Simulation summary

According to MS2, ordered AlTe₀.₂₅S₀.₇₅ (space group Pm3̄m) (remark: doubtful: it includes the strain energy of another functional's geometry) has an energy relative to the composition-weighted average of AlTe and AlS in their Fm3̄m forms of 69.72 meV atom⁻¹.
At the RPA@r2SCAN level, ordered AlTe₀.₇₅S₀.₂₅ (space group Pm3̄m) (remark: doubtful: the cell and its end members may not have kept one structure) shows an energy relative to the composition-weighted average of AlTe and AlS in their Fm3̄m forms of 66.09 meV atom⁻¹.